Calculated properties

| Crystal | Symmetry | Case | Functional | Volume per atom [Å3/atom] |
|---|---|---|---|---|
| Ag3In4 | I4/mmm | -1.5% biaxial strain in the (001) plane | PET-OMat-S (machine-learned potential) | 21.7 |
| SiSSe | P3m1 | - | LDA | 19.0 |